| formula | space group | case | method | remark | result |
|---|---|---|---|---|---|
| orthorhombic TiTa3C4 | #65 | - | BLYP | - | DOS within ~0.2 eV of EF 0.340 states/eV per atom |
| AlB2-type YSi2 | - | +2% biaxial strain in the (0001) plane | PBEsol | - | DOS within ~0.2 eV of EF 0.596 states/eV per atom; strain energy Es 8.933 meV per atom; average in-plane stress (tensile positive) 3.786 GPa |
| trigonal PtCoRuSi6 | #156 | +0.75% shear strain between [1-100] and [0001] | PBE | - | DOS within ~0.2 eV of EF 0.382 states/eV per atom |
| rhombohedral HfTiCSi | #160 | - | LDA | - | DOS within ~0.2 eV of EF 0.393 states/eV per atom; avg. Fermi velocity vF 4.785 10⁵ m/s |
| cubic AgMn | #221 | - | PBE | not the ground state | DOS within ~0.2 eV of EF 0.559 states/eV per atom; avg. Fermi velocity vF 6.682 10⁵ m/s; DOS spin polarization near EF -41.26 %; largest local magnetic moment (spin contribution) 4.408 Bohr magnetons |
| orthorhombic Mo3WNb | #42 | - | revPBE | - | DOS within ~0.2 eV of EF 0.520 states/eV per atom |
| rhombohedral ordered InSb0.8As0.2 | #160 | - | LDA | - | DOS within ~0.2 eV of EF 0.036 states/eV per atom |
| tetragonal TlCu2S2 | #139 | - | revPBE | - | DOS within ~0.2 eV of EF 0.715 states/eV per atom |
| alpha-Zr | P63/mmc | +3% biaxial strain in the (10-10) plane | PBEsol | - | DOS within ~0.2 eV of EF 1.155 states/eV per atom; average in-plane stress (tensile positive) 4.687 GPa |
| monoclinic SnTiTe4 | #10 | -1% uniaxial strain along [010] | r²SCAN+D3(BJ)-ATM | - | DOS within ~0.2 eV of EF 0.359 states/eV per atom; strain energy Es 0.659 meV per atom; longitudinal stress in uniaxial tension (+) or compression (−) -0.790 GPa |
| alpha-SnO | P4/nmm | - | r²SCAN+rVV10 | - | DOS within ~0.2 eV of EF 0.033 states/eV per atom |
| cubic Cu | #227 | - | PBE | - | DOS within ~0.2 eV of EF 0.303 states/eV per atom |